Relaxed structures from a DFT study of these cases:
- a 2-atom Mg cluster on θ-TaN(0001), with a full layer of NH in the places of the next N
- a single Mg adatom on θ-TaN(0001), with a full layer of NH in the places of the next N
- a 3-atom Mg cluster on θ-TaN(0001), with a full layer of NH in the places of the next N
- a 4-atom Mg cluster on θ-TaN(0001), with a full layer of NH in the places of the next N

They can include metastable forms and reference structures, such as a clean host or a free molecule. Learned potentials proposed many of the starting structures, and made any amorphous part.

A slab (H12Mg4N48Ta48), relaxed in RPBE with the first 36 atoms held:
112
Lattice="10.1499 0 0 -5.0749 8.79 0 0 0 29.4" pbc="T T F"
Ta 0 0 2
Ta 5.075 0 2
Ta 2.537 1.465 2
Ta 7.612 1.465 2
Ta 0 2.93 2
Ta 5.075 2.93 2
Ta -2.538 4.395 2
Ta 2.537 4.395 2
Ta 0 5.86 2
Ta 5.075 5.86 2
Ta -2.538 7.325 2
Ta 2.537 7.325 2
N 3.383 0 3.44
N 8.458 0 3.44
N 0.846 1.465 3.44
N 5.921 1.465 3.44
N -1.692 2.93 3.44
N 3.383 2.93 3.44
N 0.846 4.395 3.44
N 5.921 4.395 3.44
N -1.692 5.86 3.44
N 3.383 5.86 3.44
N -4.229 7.325 3.44
N 0.846 7.325 3.44
Ta 0 0 4.88
Ta 5.075 0 4.88
Ta 2.537 1.465 4.88
Ta 7.612 1.465 4.88
Ta 0 2.93 4.88
Ta 5.075 2.93 4.88
Ta -2.538 4.395 4.88
Ta 2.537 4.395 4.88
Ta 0 5.86 4.88
Ta 5.075 5.86 4.88
Ta -2.538 7.325 4.88
Ta 2.537 7.325 4.88
N 3.385 0 6.341
N 0.847 1.464 6.338
N 5.919 1.464 6.338
N 3.383 2.929 6.337
N 8.457 2.931 6.338
N 0.845 4.394 6.335
N 5.92 4.396 6.341
N -1.693 5.859 6.337
N 3.385 5.862 6.34
N 0.847 7.328 6.34
N 5.92 7.323 6.338
N 3.382 8.789 6.338
Ta 5.077 0.002 7.817
Ta 2.539 1.462 7.815
Ta 7.609 1.466 7.811
Ta -0.001 2.929 7.808
Ta 5.071 2.931 7.812
Ta 2.537 4.396 7.807
Ta 7.609 4.395 7.815
Ta 0 5.86 7.807
Ta 5.075 5.863 7.817
Ta -2.535 7.322 7.812
Ta 2.54 7.33 7.817
Ta -5.073 8.788 7.811
N 3.375 2.928 9.25
N 0.848 4.399 9.239
N -1.69 5.852 9.25
N 8.46 0.003 9.253
N 0.852 1.456 9.25
N 5.915 1.471 9.255
N 8.447 2.931 9.25
N 5.903 4.398 9.26
N 3.382 5.87 9.261
N -4.222 7.324 9.255
N 0.854 7.329 9.261
N -1.68 8.776 9.26
Ta 10.148 0 10.71
Ta 7.613 1.464 10.711
Ta -0.003 2.925 10.718
Ta 5.065 2.945 10.716
Ta 2.534 4.397 10.693
Ta 0.003 5.858 10.694
Ta -2.52 7.324 10.716
Ta 2.522 1.457 10.753
Ta 7.613 4.378 10.753
Ta 5.066 5.855 10.765
Ta 2.534 7.319 10.766
Ta 0 8.78 10.765
N 0.83 1.466 12.002
N -1.683 2.917 12.002
N 0.847 4.397 11.976
N 5.954 1.535 12.115
N 3.372 2.918 12.091
N 5.909 4.391 12.085
N -1.697 5.845 12.091
N 3.367 5.856 12.076
N 0.85 7.309 12.076
N -4.186 7.388 12.115
N -1.689 8.778 12.085
N 8.479 0.037 12.203
H 8.892 0.75 12.815
H 6.378 2.099 12.862
H 3.001 3.398 12.917
H -1.095 5.763 12.916
H -3.909 8.038 12.862
H 0.846 1.53 13.019
H -1.636 2.963 13.019
H 5.531 4.036 12.975
H 0.821 4.352 12.995
H 3.048 5.426 12.951
H 0.638 6.819 12.952
H -1.808 8.273 12.975
Mg 4.201 1.449 13.378
Mg 6.767 5.829 13.378
Mg 4.224 7.22 13.497
Mg 1.603 8.734 13.497

A slab (H12Mg4N48Ta48, net moment 3.9 μB), relaxed in r2SCAN+rVV10 with the first 36 atoms held:
112
Lattice="10.1499 0 0 -5.0749 8.79 0 0 0 29.4" pbc="T T F"
Ta 0 0 2
Ta 5.075 0 2
Ta 2.537 1.465 2
Ta 7.612 1.465 2
Ta 0 2.93 2
Ta 5.075 2.93 2
Ta -2.538 4.395 2
Ta 2.537 4.395 2
Ta 0 5.86 2
Ta 5.075 5.86 2
Ta -2.538 7.325 2
Ta 2.537 7.325 2
N 3.383 0 3.44
N 8.458 0 3.44
N 0.846 1.465 3.44
N 5.921 1.465 3.44
N -1.692 2.93 3.44
N 3.383 2.93 3.44
N 0.846 4.395 3.44
N 5.921 4.395 3.44
N -1.692 5.86 3.44
N 3.383 5.86 3.44
N -4.229 7.325 3.44
N 0.846 7.325 3.44
Ta 0 0 4.88
Ta 5.075 0 4.88
Ta 2.537 1.465 4.88
Ta 7.612 1.465 4.88
Ta 0 2.93 4.88
Ta 5.075 2.93 4.88
Ta -2.538 4.395 4.88
Ta 2.537 4.395 4.88
Ta 0 5.86 4.88
Ta 5.075 5.86 4.88
Ta -2.538 7.325 4.88
Ta 2.537 7.325 4.88
N 8.459 0.001 6.313
N 0.845 1.466 6.315
N 5.919 1.466 6.318
N -1.692 2.931 6.316
N 3.384 2.931 6.315
N 0.845 4.396 6.318
N 5.921 4.394 6.318
N -1.691 5.86 6.317
N 3.385 5.859 6.314
N -4.228 7.324 6.317
N 0.843 7.324 6.316
N -1.691 8.789 6.316
Ta 0 0 7.765
Ta 5.071 -0.001 7.771
Ta 2.537 1.467 7.766
Ta 7.611 1.466 7.766
Ta -0.002 2.932 7.769
Ta 5.074 2.93 7.773
Ta -2.536 4.394 7.773
Ta 2.539 4.397 7.766
Ta -0.003 5.861 7.772
Ta 5.079 5.857 7.771
Ta -2.536 7.323 7.77
Ta 2.537 7.324 7.76
N 3.376 0 9.185
N 8.454 0 9.17
N 0.847 1.473 9.181
N 5.913 1.463 9.192
N -1.693 2.931 9.186
N 3.378 2.934 9.183
N 0.848 4.405 9.191
N 5.931 4.388 9.194
N -1.689 5.855 9.195
N 3.391 5.861 9.176
N -4.223 7.319 9.186
N 0.839 7.319 9.186
Ta 2.538 1.465 10.618
Ta 7.61 1.462 10.631
Ta 2.523 4.401 10.628
Ta 7.599 4.382 10.641
Ta -2.545 7.334 10.641
Ta 2.539 7.329 10.595
Ta -5.071 8.789 10.635
Ta 5.08 0.022 10.663
Ta 0.006 2.909 10.654
Ta 5.078 2.916 10.668
Ta 0.016 5.864 10.664
Ta 5.091 5.871 10.662
N 0.862 1.451 11.887
N 5.941 1.466 11.905
N 3.379 5.894 11.925
N -4.229 7.337 11.899
N 3.383 8.782 11.87
N -1.681 2.944 12.004
N 3.364 2.936 11.963
N 0.836 4.378 11.954
N 5.901 4.379 12.003
N 0.868 7.348 11.957
N -1.688 8.76 12.002
N -1.755 5.841 12.073
H 8.131 2.313 12.737
H -2.561 5.996 12.688
H 2.963 0.462 12.79
H 3.032 2.517 12.834
H 1.443 4.314 12.781
H 3.215 6.363 12.819
H 1.45 7.418 12.795
H 0.802 1.433 12.9
H 5.924 1.444 12.919
H 6.439 4.228 12.859
H 5.863 7.421 12.908
H 3.416 8.771 12.885
Mg -0.797 4.36 13.2
Mg 4.152 4.435 13.168
Mg -0.758 7.326 13.191
Mg 1.68 5.216 15.013

A slab (H12Mg4N48Ta48), relaxed in RPBE with the first 36 atoms held:
112
Lattice="10.1499 0 0 -5.0749 8.79 0 0 0 29.4" pbc="T T F"
Ta 0 0 2
Ta 5.075 0 2
Ta 2.537 1.465 2
Ta 7.612 1.465 2
Ta 0 2.93 2
Ta 5.075 2.93 2
Ta -2.538 4.395 2
Ta 2.537 4.395 2
Ta 0 5.86 2
Ta 5.075 5.86 2
Ta -2.538 7.325 2
Ta 2.537 7.325 2
N 3.383 0 3.44
N 8.458 0 3.44
N 0.846 1.465 3.44
N 5.921 1.465 3.44
N -1.692 2.93 3.44
N 3.383 2.93 3.44
N 0.846 4.395 3.44
N 5.921 4.395 3.44
N -1.692 5.86 3.44
N 3.383 5.86 3.44
N -4.229 7.325 3.44
N 0.846 7.325 3.44
Ta 0 0 4.88
Ta 5.075 0 4.88
Ta 2.537 1.465 4.88
Ta 7.612 1.465 4.88
Ta 0 2.93 4.88
Ta 5.075 2.93 4.88
Ta -2.538 4.395 4.88
Ta 2.537 4.395 4.88
Ta 0 5.86 4.88
Ta 5.075 5.86 4.88
Ta -2.538 7.325 4.88
Ta 2.537 7.325 4.88
N 3.384 -0.001 6.337
N 8.458 0.001 6.333
N 0.845 1.466 6.337
N 5.919 1.466 6.34
N -1.692 2.931 6.337
N 3.384 2.931 6.337
N 0.845 4.396 6.34
N 5.921 4.394 6.34
N -1.691 5.859 6.338
N 3.385 5.859 6.335
N -4.228 7.324 6.338
N 0.843 7.325 6.338
Ta 0 0.001 7.807
Ta 5.071 -0.001 7.815
Ta 2.538 1.467 7.809
Ta 7.611 1.466 7.81
Ta -0.001 2.932 7.814
Ta 5.074 2.93 7.817
Ta -2.537 4.394 7.818
Ta 2.539 4.397 7.81
Ta -0.003 5.861 7.816
Ta 5.079 5.858 7.815
Ta -2.536 7.323 7.814
Ta 2.537 7.324 7.803
N 3.377 -0.001 9.249
N 8.454 0 9.234
N 0.846 1.475 9.246
N 3.379 2.934 9.248
N 3.392 5.861 9.24
N 5.912 1.462 9.258
N -1.691 2.931 9.251
N 0.848 4.406 9.258
N 5.931 4.388 9.26
N -1.689 5.855 9.259
N -4.223 7.317 9.251
N 0.837 7.319 9.251
Ta 2.537 1.465 10.701
Ta 7.609 1.463 10.715
Ta 0.006 2.913 10.747
Ta 2.526 4.4 10.716
Ta 7.6 4.382 10.73
Ta -2.543 7.334 10.729
Ta 2.539 7.328 10.678
Ta -5.07 8.789 10.717
Ta 5.078 0.018 10.755
Ta 5.077 2.917 10.759
Ta 0.013 5.864 10.758
Ta 5.091 5.868 10.754
N 0.861 1.449 11.993
N 5.942 1.466 12.015
N 3.377 5.899 12.035
N -4.23 7.339 12.007
N 3.384 8.783 11.971
N -1.678 2.942 12.12
N 3.362 2.931 12.072
N 0.842 4.383 12.068
N 5.903 4.379 12.119
N 0.875 7.349 12.068
N -1.686 8.76 12.117
N -1.761 5.84 12.182
H -2.562 6.002 12.809
H 2.978 0.466 12.914
H 8.139 2.308 12.856
H 1.443 4.345 12.908
H 3.202 6.354 12.941
H 1.448 7.403 12.919
H 0.804 1.428 13.01
H 5.93 1.443 13.034
H 3.034 2.517 12.953
H 6.439 4.238 12.983
H -4.286 7.425 13.02
H 3.414 8.769 12.991
Mg 4.145 4.435 13.323
Mg -0.792 4.364 13.36
Mg -0.75 7.319 13.351
Mg 1.696 5.195 15.232
